{"formula": "InI2Br", "sg": "P1", "case": "(01-1) surface", "xc": "r²SCAN+rVV10", "γ_surf [J/m2]": 0.20}
{"formula": "MgZn3S4", "sg": "P-43m", "case": "Ge on S's site", "xc": "r²SCAN, against HSE06's band edges", "donor ionization energy [eV]": 2.33, "acceptor CTL w.r.t. VBM [eV]": 2.07, "min(E_T − E_V, E_C − E_T) for the deepest defect level [eV]": 1.50}
{"formula": "Ba8Ti3Nb4O24", "sg": "P-3m1", "xc": "DFT-r2SCAN", "total magnetic moment per atom [μB/atom]": 0.00}
{"formula": "hexagonal GeSb2Te4", "sg": "R-3m", "xc": "r²SCAN+rVV10", "ρ [g/cm³]": 6.33, "atomisation energy per atom [eV per atom]": 2.91, "experiment": "density = 6.467 g/cm³ (stable, layered, calculated from lattice parameters)"}